Calculated properties

## (100)-oriented Al3B2As5 surface in Imm2, no. 44, thickness t = 3.7 Å
GGA-PBEsol results
electron affinity (EA): 4.08 eV

## Zr3Pt3Zn2Ga in Amm2, no. 38
PET-MAD-S 1.6 (machine-learned potential) results
remark: doubtful: the cell and its end members may not have kept one structure
mixing energy relative to ZrPtGa and ZrPtZn in the P-62m structure: -3.401 meV atom⁻¹

## Ni4PdAlGa2 in P4/mmm, no. 123
r²SCAN results
atomic volume: 12.0 Å3/atom

## SnGeSc4Te8 in C222, no. 21
HSE06 results
theoretical bandgap energy: 0.83 eV

## (11-20)-oriented Ag2Al7 surface in P-31m, no. 162, thickness t = 7.6 Å
SevenNet-0 (machine-learned potential) results
surface energy γ: 0.58 J/m2

## Rb2MgHF3 in Immm, no. 71
r²SCAN results
harmonic average of the effective mass of holes over crystal directions: 2.288 mₑ

## SrLa2P in R3m
r²SCAN results
density of states within about 0.2 eV of the Fermi energy: 1.356 states/eV per atom
average vF: 1.978 10⁵ m/s

## (001)-oriented LiGdO2 surface in Pnma, no. 62, thickness t = 7.9 Å
r²SCAN results
theoretical bandgap energy: 2.38 eV

## Y4ScSb5, slab cut parallel to the (100) plane, film thickness ~14 Å, {310}-oriented with respect to the parent cubic axes
GGA-PBEsol results
unit cell dimension a: 6.066 Å
cell parameter along the b axis: 9.573 Å
average nearest-neighbour interatomic distance: 2.949 Å
height difference Δz between the highest and lowest atoms: 13.81 Å

## In6Ga2P3As5 in P1, no. 1
BEEF-vdW results
theoretical highest occupied to lowest unoccupied eigenvalue gap: 0.046 eV

## LiAg2SbS4 in I-4, no. 82, neutral sulfur vacancy, relative to the pure elements, supercell of 32 atoms
SevenNet-l3i5 (machine-learned potential) results
defect formation enthalpy ΔHf: 0.36 eV

## PbBiSbO6 in P312, no. 149
HSE06 results
atomic volume: 15.4 Å3/atom

## SbAsTe3 in Pnma, no. 62
rVV10 results
harmonic average of the effective mass of holes over crystal directions: 0.195 mₑ
Voigt–Reuss–Hill shear modulus: 12.27 GPa
Young's modulus (Voigt–Reuss–Hill average): 32.22 GPa
Poisson's ratio (Voigt–Reuss–Hill average): 0.313

## Mg2PbMnO6 in R3, no. 146, lithium dopant on a magnesium site (site 1 of 2), 1-in-8 replacement
AM05 results
remark: doubtful: it includes the strain energy of another functional's geometry
substitutional energy: 2.86 eV

## (110)-oriented CuGeP2 surface in I-42d, no. 122, thickness t = 7.5 Å
BEEF-vdW results
remark: doubtful: it includes the strain energy of another functional's geometry
surface energy γ: 0.79 J/m2

## Sc6Te5 in C2/m
GGA-PBEsol results
theoretical bandgap energy: 0.00 eV

## NbRh5 in Cmmm, no. 65
r²SCAN results
formation enthalpy: -0.38 eV atom⁻¹

## (110)-oriented Nb5Pt4Cu surface in P4/mmm, no. 123, thickness t = 5.9 Å
r²SCAN results
average nearest-neighbour interatomic distance: 2.738 Å
extent of the slab's atomic coordinates along the surface normal: 3.990 Å
minimum distance between any two atoms: 2.617 Å

## (11-20)-oriented InGaNAs surface in R3m, no. 160, thickness t = 3.7 Å
HISS results
remark: doubtful: it includes the strain energy of another functional's geometry
surface energy γ: 0.20 J/m2

## YbCuAl2 in C2/m, no. 12, neutral copper vacancy (site 2 of 2), relative to the pure elements, supercell of 36 atoms
GGA-PBEsol results
defect formation enthalpy ΔHf: 0.98 eV

## NbO in Pm-3m, S substituting for O, 1 in 12
GGA-PBEsol results
substitutional energy: 4.13 eV

## ScTiSnN in P63mc, no. 186, neutral antisite titanium on the tin sublattice, relative to the pure elements, supercell of 32 atoms
r²SCAN results
defect formation enthalpy ΔHf: 1.05 eV

## In5GaP3As3 in Pm, no. 6, magnesium dopant on an indium site (site 2 of 5), 1-in-10 replacement
HSE06 results
theoretical highest occupied to lowest unoccupied eigenvalue gap: 0.000 eV

## CsCl-type RuSi in Pm-3m, Pt substituting for Ru, 1 in 16
r²SCAN results
unit cell dimension a: 2.924 Å
mean dopant-site bond length (CN = 8): 2.592 Å
lattice volume change on a per-atom basis: 1.039 %

## La2AsSe in I41/amd, no. 141, antimony dopant on an arsenic site, 1-in-8 replacement
r²SCAN results
density of states within about 0.4 eV of the Fermi energy: 0.421 states/eV per atom

## SnPt4S3Se7 in P3m1, no. 156
r²SCAN+D3(BJ) results
unit cell dimension a: 3.690 Å
lattice parameter c: 26.98 Å

## Sc3FeC4 in Immm
r²SCAN results
net magnetization: 0.23 μB/atom

## Cs2SnCl6 in P-3m1, neutral Cl vacancy, 27-atom cell
GGA-PBEsol results
net spin magnetisation per cell: 1 μB
largest local magnetic moment (spin contribution): 0.225 μB

## V2WSi2 in P4/mbm, (100) surface, 16.1 Å film
r²SCAN results
density of states within about 0.2 eV of the Fermi energy: 0.684 states/eV per atom

## ScPt2Ge in Cmcm, no. 63
PET-OMAD-S (machine-learned potential) results
atomic volume: 16.3 Å3/atom

## D022 NbAl3, sodium dopant on an aluminum site (site 2 of 2), 6.67% Na substitution
r²SCAN+SOC results
density of states within about 0.4 eV of the Fermi energy: 0.347 states/eV per atom

## W4S7Te in Pm, no. 6, chlorine dopant on a sulfur site (site 7 of 7), 1-in-28 replacement
GFN1-xTB (tight binding) results
theoretical widest gap in the density of states around EF: 1.632 eV
theoretical highest occupied to lowest unoccupied eigenvalue gap: 0.000 eV